Computed values

With r2SCAN, we obtain for Hg$_{4}$In$_{3}$ (P$\bar{1}$) an E$_{form}$ of 0.0 eV/atom.

With r2SCAN, we obtain for Cu5GaP (P4/mmm) an E$_{form}$ of -0.1 eV/atom.

With HSE06, we obtain for Tl4SiS4 (Cc) an E$_{form}$ of -0.6 eV/atom.

With r2SCAN, we obtain for Ta2S (Pbcm) an E$_{form}$ of -0.7 eV/atom.

Calculations on InPbRh$_{3}$S$_{2}$ (R$\bar{3}$m) with r²SCAN+rVV10 yield an E$_{form}$ of -0.6 eV/atom.

With r2SCAN, we obtain for CuGdSi$_{2}$ (Cmcm) an E$_{form}$ of -0.6 eV/atom.

With r2SCAN, we obtain for indium(II) oxide (Pm$\bar{3}$m) an E$_{form}$ of -0.5 eV/atom.

Calculations on CuNiV4O12 (P-1) with r²SCAN+U yield an E$_{form}$ of -2.0 eV/atom.